{"formula": "CsBiIn₂Cl₆", "sg": "R3", "xc": "r2SCAN+rVV10", "energy separation ΔE to the next valence band [eV]": 0.30}
{"formula": "Ba₇In₂Se₆F₈", "sg": "C2/m", "xc": "DFT (r2SCAN)", "energy separation ΔE to the next valence band [eV]": 0.07}
{"formula": "LiMgScBr₆", "sg": "P3̄1c", "xc": "r2SCAN+rVV10", "energy separation ΔE to the next valence band [eV]": 0.08}
{"formula": "BaAgP₃O₉", "sg": "P2₁2₁2₁", "xc": "DFT (r2SCAN)", "energy separation ΔE to the next valence band [eV]": 0.00}
{"formula": "RbZnI₃", "sg": "Cmc2₁", "xc": "r2SCAN+rVV10", "energy separation ΔE to the next valence band [eV]": 0.00}
{"formula": "BaCdScF₇", "sg": "Cmcm", "xc": "DFT (r2SCAN)", "energy separation ΔE to the next valence band [eV]": 0.00}
{"formula": "Tl₃AgI₅", "sg": "P6̄2c", "xc": "r2SCAN+rVV10", "energy separation ΔE to the next valence band [eV]": 0.00}
{"formula": "BaSe₃ (barium triselenide)", "sg": "P2₁2₁2", "xc": "r2SCAN+rVV10", "energy separation ΔE to the next valence band [eV]": 0.00}
{"formula": "TlSbTe2", "sg": "R-3m", "xc": "r2SCAN+rVV10", "energy separation ΔE to the next valence band [eV]": 1.38}
{"formula": "Rb₃VO(CO₃)(O₂)₂", "sg": "Cm", "xc": "DFT (r2SCAN)", "energy separation ΔE to the next valence band [eV]": 0.25}
{"formula": "Cs3Rb3Zn2O5", "sg": "Cm", "xc": "DFT (r2SCAN)", "energy separation ΔE to the next valence band [eV]": 0.00}
{"formula": "Ca₃Ti₂O₇", "sg": "I4/mmm", "xc": "DFT (r2SCAN)", "energy separation ΔE to the next valence band [eV]": 0.04}
{"formula": "KBaSeBr", "sg": "P4/mmm", "xc": "r2SCAN+rVV10", "energy separation ΔE to the next valence band [eV]": 0.00}
{"formula": "C₁₆H₁₃NO₄S", "sg": "P1̄", "xc": "r2SCAN+rVV10", "energy separation ΔE to the next valence band [eV]": 0.08}
{"formula": "C8H10FN3O5", "sg": "P21", "xc": "r2SCAN+rVV10", "energy separation ΔE to the next valence band [eV]": 0.00}
{"formula": "mascagnite (ammonium sulfate)", "xc": "r2SCAN+rVV10", "energy separation ΔE to the next valence band [eV]": 0.00}